Computed values

- Ag4SrP2 [#166]: HISS (remark: doubtful) calculated direct band gap 0.206 eV
- orthorhombic Sb2Se3, -1% biaxial strain in the (010) plane: evGW0@r²SCAN calculated direct band gap 1.390 eV; vs measured: unstrained Sb2Se3 (orthorhombic, Pnma): smallest direct gap = 1.17 eV (298 K)
- SnY2MgO6 [#148]: OFR2 calculated direct band gap 4.373 eV
- Al2Te3 [P3m1]: HSE06+D3(BJ) calculated direct band gap 1.637 eV; vs measured: Al2Te3 (hexagonal, P63mc): band gap = 2.2 eV
- ordered Ga0.75Al0.25P0.25As0.75 [#25], +1.5% biaxial strain in the (001) plane: HSE06 calculated direct band gap 1.699 eV
- AlBN2 [#8], -0.75% biaxial strain in the (001) plane: r²SCAN+rVV10 calculated direct band gap 4.092 eV
- BaGeP2S8 [C2/m]: HSE06 (remark: doubtful) calculated direct band gap 0.564 eV
- Zn2AgI5 [#1]: DSH calculated direct band gap 4.541 eV
- ordered Mg0.2Cd0.8Se [#82]: HSE06 calculated direct band gap 1.884 eV
- LaInRb2S4 [#10]: HSE06 calculated direct band gap 2.176 eV
- ordered Ag2AuTa0.5Nb0.5S4 [#115], -3% biaxial strain in the (001) plane, other dimensions held: RS-DDH calculated direct band gap 2.918 eV
- HgRb2SiSe4 [#121]: HISS calculated direct band gap 3.326 eV, direction-averaged hole mass mh (harmonic mean) 1.274 mₑ, G_VRH 10.40 GPa, polycrystalline Young's modulus (Hill) 27.02 GPa, single-crystal elastic constant C11 37.65 GPa, single-crystal elastic constant C12 11.86 GPa